formula & case & functional & remark & pre-reaction adsorption energy, negative when bound [eV] & E(product) − E(separated reactants) [eV] \\
\hline
Cl-covered Si(001)-2×1 & reaction SiCl2(g) + Cl* → SiCl3* (insertion in a surface bond) at a surface Si atom, 2.36 nm² cell & HSE06-D3(BJ)//r²SCAN+rVV10 & not checked against measurements & -0.37 & -1.75 \\